Computed values

We ran r²SCAN+rVV10 shifted to the HSE06 gap on FrAuNpTe3 (Cmcm) and found that its refractive index at long wavelengths is 2.90, its electronic permittivity is 8.40, its refractive index at 589 nm is 2.97, its birefringence at long wavelengths is 0.495, its birefringence at 589 nm is 0.571 and its onset of direct absorption at 1 per μm is 1.51 eV.